DFT results

CaEuU2O8 [R-3m] / r2SCAN / formation energy from the elements -3.51 eV/atom
VU₃Tl₃Se₈ [R3̄m] / r2SCAN+rVV10 / formation energy from the elements -1.16 eV/atom